DFT results

[DFT-HSE06] LiScSeTe in R3m: theoretical energy gap = 1.28 eV
[M06-SX] CsCl-type IrAl, +1.5% biaxial strain parallel to (110): theoretical energy gap = 0.00 eV